α-quartz SiO2, F–C defect pair (F_i–C_O), charge state -1, C1 symmetry | r2SCAN | fluorine–carbon bond distance in the defect center: 1.456 Å | total magnetic moment (spin contribution): 0 Bohr magnetons
4H-SiC [P63mc], vanadium (V, which isn't a vacancy) on Si's site next to interstitial F, 4H polytype, charge +2, Cs symmetry | PBEsol at r2SCAN's lattice | fluorine–carbon bond distance in the defect center: 1.453 Å
bare α-Al2O3(0001), F atom (bonded to C; one of 3 alike) of intact adsorbed CF4, coverage 0.73 per nm² | r2SCAN+rVV10 | d(F–C): 1.30 Å | z − z(top heavy atom of the adsorbate-free surface): 2.6 Å
(110) surface of molybdenum with a 2×1 superstructure of oxygen in threefold hollows at half-monolayer coverage, F atom (bonded to C; one of 3 alike) of intact adsorbed hexafluorobutadiene, areal coverage of 0.89 per square nanometer | r2SCAN+rVV10 (remark: a bond of the surface opens) | d(F–C): 1.37 Å | z − z(top heavy atom of the adsorbate-free surface): 1.6 Å
bare (110) face of RuAl, F atom (bonded to C; one of 3 alike) of intact adsorbed CF3COOH, areal coverage of 1.00 per square nanometer | r2SCAN+rVV10 | d(F–C): 1.34 Å | z − z(top heavy atom of the adsorbate-free surface): 3.4 Å